Calculated properties

formula, symmetry, case, method, remark, specific surface energy [J/m2]
HNiOCl, P63mc, "(11-20) surface, 8.3 Å film", SOGGA, doubtful: it includes the strain energy of another functional's geometry, 0.46
rhombohedral Y4N3 (11-20) surface, R-3m, 3.5 Å slab, r²SCAN+D3(BJ)-ATM, doubtful: it includes the strain energy of another functional's geometry, 1.31
trigonal NbTa2 (10-10) surface, P-3m1, 16.1 Å slab, PBEsol, -, 2.97
hexagonal Al3PdNb2 (10-10) surface, P6_3/mmc, 4.5 Å slab, r2SCAN, -, 2.19